Computed values

- ordered W0.5Mo0.5SSe (No. 6): SevenNet-l3i5+D3(BJ) (machine-learned potential) wavenumber of the lowest-lying optical phonon at the Brillouin zone centre (negative if imaginary) 98.96 cm-1
- ordered NaTa0.5Nb0.5O3 (No. 38), +2.4% uniaxial strain along [010], other dimensions held: MACE-MPA-0 (machine-learned potential) E_strain 4.913 meV atom⁻¹, σ (uniaxial, tension positive) 4.870 GPa
- marcasite FeTe2: PBEsol formation energy per atom -0.3 eV atom⁻¹; vs measured: formation enthalpy -17.2 kcal/mol (298 K)
- Sn2ZrBa3O9 (No. 123), +0.5% uniaxial strain along [001]: rev-vdW-DF2 theoretical energy gap 1.4 eV
- ordered Mg0.5Zn0.5O (No. 156): r2SCAN+D4 conduction-band effective mass 0.32 m₀
- ordered Hf0.75Zr0.25 (No. 25), -1.2% biaxial strain in the (010) plane: PET-OMat-S (machine-learned potential) (remark: without LO-TO splitting) highest phonon wavenumber at q = 0 (without LO–TO splitting) 148 cm-1
- VNb7 (No. 10): PET-OMAD-S (machine-learned potential) wavenumber of the lowest-lying optical phonon at the Brillouin zone centre (negative if imaginary) 67.94 cm-1
- L12 AuFe3: WC (remark: without LO-TO splitting) highest phonon wavenumber at q = 0 (without LO–TO splitting) 278 cm-1
- BaSrCu2O4 (Amm2), -0.8% uniaxial strain along [100]: PBE density of electronic states g(E) within roughly 0.2 eV on either side of the Fermi level 0.182 states/eV per atom, E_strain 0.628 meV atom⁻¹, σ (uniaxial, tension positive) -1.102 GPa
- MoHfCN (No. 156): LDA ρ 11.83 g/cm^3, mean nearest-neighbor separation 2.171 angstrom, unit-cell edge length a 2.979 angstrom, length of lattice vector c 5.485 angstrom, mean Hf-site bond distance (CN = 6) 2.250 angstrom
- ordered Sn0.125Ge0.625Si0.25 (No. 156): PBE density of electronic states g(E) within roughly 0.2 eV on either side of the Fermi level 0.074 states/eV per atom
- W2Ta (No. 69), +1.5% biaxial strain in the (001) plane: SevenNet-0 (machine-learned potential) E_strain 6.512 meV atom⁻¹, average in-plane stress (tensile positive) 4.188 GPa
- VTi4C5 (No. 166): GFN1-xTB (tight binding) cell volume per atom 9 Å³ per atom
- Bi6V2Ca5 (No. 55): PBE formation energy per atom -0.4 eV atom⁻¹
- Pb2GeSe3 (No. 164), P-3m1 order with 17% unlike pairs: PBEsol formation energy per atom -0.4 eV atom⁻¹
- ordered In1.5Al0.5NP (No. 35): PBEsol cell volume per atom 19 Å³ per atom